Simulation summary

Task: estimate the SevenNet-l3i5 (machine-learned potential) result for tetragonal intermetallic TaTiCo4Al2 in P4/mmm, tetragonal.
Answer: volume per atom 12.8 Å³ per atom